Formula; Space group; Functional; Energy of formation [eV/atom]
Mg₃Hg₄Cd₈InS₁₆; P4̄m2, tetragonal; HSEsol; -0.75